LaOSn in P4/nmm, non-spin-polarized
functional: DFT-r2SCAN
density: 6.46 g cm⁻³
crystal binding energy relative to isolated atoms: 5.70 eV per atom
Fermi-level density of states: 0.212 per eV per atom

Pb4(CO3)I6·H2O in P21/m
functional: DFT-HSE06
theoretical band gap Eg: 2.86 eV

Ba24Hf5NiO36 in P-3
functional: DFT-r2SCAN
enthalpy of formation: -2.99 eV per atom

AgCuHgSe4Si in I-4, interstitial oxygen
functional: the study of a defect (r2SCAN, against HSE06's band edges)
E_form (mid-gap Fermi level, growth conditions favoring the defect): 2.94 eV
midgap interstitial formation energy E_form relative to the elemental phase: -1.27 eV

Lu8MoO24Y7(10-10) surface in P-3m1
functional: DFT-r2SCAN
surface energy per unit area: 1.18 J/m^2

L10 CuNi in P4/mmm
functional: DFT-r2SCAN
bulk modulus: 193 GPa

Ga16O32RhSn7 in Cm
functional: DFT-r2SCAN
remark: the magnetic order is undecided
magnetic moment: 0.02 μB/atom

SnV4O12 in C2/c
functional: DFT-PBEsol
enthalpy of formation: -2.19 eV per atom

CaN2Zn2 in P-3m1
functional: DFT-r2SCAN
density: 5.38 g cm⁻³
energy relative to competing phases: -94 meV atom⁻¹
crystal binding energy relative to isolated atoms: 3.46 eV per atom

ZrTi2Ge in Cmcm, (001) surface
functional: the study of adsorption in HSE06 (starting from r2SCAN's structures)
E_ads(H) from HSE06: -1.396 eV

ordered AgGaTe0.5Se1.5 in C2
functional: r2SCAN+rVV10
enthalpy of formation: -0.45 eV per atom

SSb4Sc5 in R-3m
functional: r2SCAN+rVV10
magnetic moment: 0.00 μB/atom